Calculated properties

gas-phase dissociative ionization e⁻ + BMe2(OSiH3) → BMe2 + SiH3O⁺ (rearranged) + 2 e⁻
functional: PBE0-D3(BJ)//ωB97X-D3(BJ)
remark: not checked against measurements
Eth (thermochemical, 0 K): 12.49 eV

amorphous In-Zn-O with In:Zn = 1:1, Zn atom (bonded to 5 O at 1.96 to 2.25 Å), sample 3, generated by quenching, no defect introduced
functional: HSE06 on r2SCAN geometries
remark: such values missed their lab check; a learned potential made the glass
⁶⁷Zn quadrupole coupling constant (C_Q): -17.7 MHz

AlMe3 adsorbed on bare rutile GeO2(110), coverage 0.93 per nm², reacted: split into AlCH3 (on O) and 2 × CH3 (on Ge), 2 Al-C bonds opened
functional: RPBE-D3//r2SCAN+rVV10
remark: not checked against measurements; depends on the slab's thickness; counts from the monomer, though the vapour can be largely dimers; other products may be lower
reactive adsorption energy E_ads vs. gas-phase adsorbate (more negative = stronger binding): -3.28 eV

SiHCl2 adsorbed on Si-terminated TaSi2(10-12)
functional: rev-vdW-DF2
remark: some starts fell apart, so it may be short-lived
q_Bader(ads): -0.46 e
adsorbate-induced work function change, one adsorbate per 1.53 nm²: 0.07 eV
ω_max of the adsorbate (harmonic): 1456 cm⁻¹

Ag (fcc) Σ=5 symmetric tilt GB, GB plane (310), rotation axis [001]
functional: DFT (PBEsol)
remark: not checked against measurements
work of separation, W_sep: 1.78 J/m^2

amorphous Ta2O5 with 4.7 OH per nm², reaction O-[C5H13O2Si]* + MoO2Cl2 → O-MoO2Cl* + [C5H13O2Si]Cl at a full inhibitor layer of trimethoxy(propyl)silane (bound by Si(nPr)(OMe)3 + H* → SiC5H13O2* + CH4O; 1.6 per nm²), less one molecule per cell,, 1.27 nm² cell
functional: optB88-vdW//r2SCAN+rVV10
remark: not checked against measurements; one patch of a glass that a learned potential made; the slab has a lower form
reaction energy to the adsorbed products, relative to the separated reactants: -0.20 eV

Al (space group Fm-3m), cleavage through a sheet of interstitial F in the (111) plane, 3.63 F per nm² or 1 per 4 primitive cells of the plane, neutral cell, cut between atomic planes 2.30 Å apart, with F on the relaxed surface after cleaving
functional: r2SCAN meta-GGA
vacuum work function (of the face with F): 5.92 eV

ScRuSi (space group Pnma), (111) top surface, current along [1-10], single crystal with fully diffuse surfaces
functional: r2SCAN + a Boltzmann size-effect model
remark: not checked against measurements; its bulk resistivity comes from a calculation that missed its lab check
square-wire resistivity at 295 K and 5 nm linewidth: 150 μΩ-cm
square-wire resistivity at 295 K and 10 nm linewidth: 128 μΩ-cm
square-wire resistivity at 295 K and 20 nm linewidth: 117 μΩ-cm

clean (111) facet of Cu, reaction MoO2Cl2 → MoO2Cl* + Cl* at a full inhibitor layer of acetic acid (bound by AcOH → C2H3O2* + ½ H2; 6.7 per nm²), surface cell area 1.48 nm²
functional: rev-vdW-DF2//r2SCAN+rVV10
remark: not checked against measurements; the inhibitors move aside, over an unknown barrier
reaction energy to the adsorbed products, relative to the separated reactants: -0.60 eV

amorphous In-Ga-O with In:Ga = 2:1, O atom (bonded to 1 In and 2 Ga; 3.05 Å from the defect) at an O vacancy holding one H (charge -1; as H on metal; the missing O was bonded to 2 In and 1 Ga; nearest metals In at 1.8 Å, In at 2.2 Å, Ga at 2.9 Å, Ga at 3.2 Å and Ga at 3.2 Å)
functional: r2SCAN meta-GGA
remark: not checked against measurements; a learned potential made the glass; it may ionize in a larger cell; metals trap two of the electrons, and in HSE06 such forms are almost never as stable as charge +1; without the cell's charged background, about 0.2 eV higher per unit of positive charge; with the core hole its sign may differ
O 1s binding energy shift without final-state effects, relative to the O average in the defect-free film: 0.06 eV
defect-induced initial-state shift in the O 1s binding energy of the same atom: -0.07 eV

one Ar atom on free-standing graphene with a six-atom hole (one ring) whose 6 rim atoms each carry one H
functional: HSE06-D3(BJ) on r2SCAN+rVV10 geometries
remark: r2SCAN+rVV10 missed its lab check on the few such cases measured; partly strain, at r2SCAN+rVV10's lattice constant
energy at the top of the permeation barrier, measured from the gas-phase level: 2.30 eV
permeation barrier from the physisorbed state: 2.42 eV

amorphous SiO2 with one OH group to six Si (modelled as Si36O75H6), reaction Si-OH + H2 → Si-H + H2O of one molecule with one Si-OH bond, at one 1.62 Å bond picked for a low transition state, with the attacked Si bonded to 4 O, and the leaving O to 1 H and 1 Si at an angle of 118° to the bond, in the product
functional: r2SCAN+rVV10
remark: the glass is a bond-switching model
Si···H separation of the attacked centre and the guest molecule's attacking atom: 1.47 angstrom

amorphous 1:3:2 indium-gallium-zinc oxide, O atom (bonded to 1 In and 2 Ga; 3.93 Å from the defect) at interstitial H (charge -1; as a hydroxyl; nearest metals Zn at 2.4 Å, In at 2.7 Å, In at 2.8 Å, Ga at 2.8 Å and Ga at 3.0 Å)
functional: r2SCAN meta-GGA
remark: such values missed their lab check; a learned potential made the glass; it may ionize in a larger cell; metals trap two of the electrons, and in HSE06 such forms are almost never as stable as charge +1
¹⁷O C_Q: 4.13 MHz
quadrupole asymmetry parameter η: 0.33

a Zn vacancy near the interface of amorphous HfO2 on amorphous InGaZn4O7, 2.2 Å into the amorphous InGaZn4O7 from interface 1
functional: r2SCAN meta-GGA
remark: one site in one model; a metastable level in HSE06; the glass itself may hold the carrier; the defect moves or rebonds away from this site; includes a wider rearrangement of the stack; the same calculation in HSE06 missed its lab check
thermodynamic charge-state transition energy (+1/0) measured from the valence band top of amorphous InGaZn4O7: 0.43 eV
thermodynamic charge-state transition energy (0/-2) measured from the valence band top of amorphous InGaZn4O7: 0.35 eV

reaction Ti(N(CH3)2)3* → Ti(N(CH3)2)2* + N(CH3)2* on Al-terminated γ-TiAl(110)
functional: rev-vdW-DF2
remark: the program warned about an electronic state
length of the breaking Ti-N bond in the transition state: 3.17 angstrom
ν_imag of the transition state (magnitude, slab frozen): 56 cm⁻¹
net Bader charge of the adsorbate at the transition state: -1.32 e
ZPE(TS) − ZPE(reactant state): -0.06 eV

free-standing (010) slab of polar orthorhombic (Pca21) HfO2 with 3 cation layers, c as the polar axis, unpassivated
functional: PBEsol on r2SCAN+rVV10 geometries
remark: not checked against measurements; it may have no barrier to the lower form; only metastable
surface energy γ (mean of both faces): 2.27 J/m^2
ΔE vs. bulk monoclinic (P21/c): 1300.9 meV per cation
magnitude of the vacuum-level step across the film: 0.26 eV